Computed values

* triclinic BaPb2As2O8 (#1): GGA-PBE (remark: doubtful: it includes the strain energy of another functional's geometry) ΔH_mix relative to Pb3As2O8 (C2) and Ba3As2O8 (C2) 2.21 meV per atom